DFT results

Formula & Space group & Case & Method & Result \\
\hline
Ag$_2$Al$_5$ & R-3m & neutral interstitial Ag, 28-atom cell & vdW-DF-cx & density of states within about 0.4 eV of the Fermi level 0.332 states/eV per atom \\
Co$_5$Ge$_5$Ni$_3$Si$_3$ & Pm & - & PBEsol & density of states within about 0.4 eV of the Fermi level 0.472 states/eV per atom \\
CsCl-type HgMn & - & neutral Mn on the Hg site, 32-atom cell & PBE & density of states within about 0.4 eV of the Fermi level 0.685 states/eV per atom; spin polarisation near the Fermi level -8.16 %; net spin moment of the cell 3.646 μB; largest spin moment on one atom 3.837 μB \\
Ti2GaC MAX phase & P63/mmc & Cd substituting for Ga, 1 in 8 & PBEsol & density of states within about 0.4 eV of the Fermi level 0.429 states/eV per atom \\
ZrAs2 & Pnma & Ge substituting for As (7-fold site), 12.5% Ge & PBE & density of states within about 0.4 eV of the Fermi level 0.259 states/eV per atom \\
Ba$_2$FeMnO$_6$ & P4/mmm & F on the O site (next to 2 Mn), 4.17% F & PBE & density of states within about 0.4 eV of the Fermi level 0.293 states/eV per atom; spin polarisation near the Fermi level 36.37 %; net spin moment of the cell 28.08 μB; largest spin moment on one atom 3.018 μB \\
ordered Si$_{0.5}$Ge$_{0.25}$Sn$_{0.25}$ & P3m1 & neutral Ge on the Si site (next to 1 Ge and 3 Si), 36-atom cell & PBE & density of states within about 0.4 eV of the Fermi level 0.128 states/eV per atom \\
HfO$_6$RuSr$_2$ & I4/m & K on the Sr site, 1 in 6 & r²SCAN & density of states within about 0.4 eV of the Fermi level 0.185 states/eV per atom; spin polarisation near the Fermi level -98.99 %; net spin moment of the cell 7 μB; largest spin moment on one atom 1.271 μB \\